Within r²SCAN on r²SCAN+rVV10 geometries, a C atom (in C12H33HfN4; bonded to 3 H and C; one of 4 alike) of reacted Hf(NEtMe)4 (turned into C12H33HfN4 (with H from the slab, on O)) on amorphous HfO2 with 6.7 OH groups/nm² (adsorption density 0.42 nm⁻²) (remark: one small patch, and a learned potential made the glass; other products may be lower) is found to have a net Bader charge of the carbon atom in the ground state of 0.01 e, a final-state partial charge on C from Bader analysis, including the charge of the core hole of -1.12 e, an adsorbate Bader electron gain in the core-hole state (overstates charge transfer) of 0.07 and a spread of the C 1s initial-state shifts across like atoms (highest minus lowest) of 0.44 eV.

Within r²SCAN on r²SCAN+rVV10 geometries, a C atom (bonded to 2 H, C and Al; C-C 1.53 Å, C-Al 2.01 Å) of intact adsorbed AlEt3 on hydroxylated monoclinic ZrO2(-111) surface (4.5 bridging OH/nm²) (adsorption density 0.75 nm⁻²) (remark: a bond of the surface opens) is found to have a net Bader charge of the carbon atom in the ground state of -0.60 e, a final-state partial charge on C from Bader analysis, including the charge of the core hole of -1.30 e and an adsorbate Bader electron gain in the core-hole state (overstates charge transfer) of 0.14.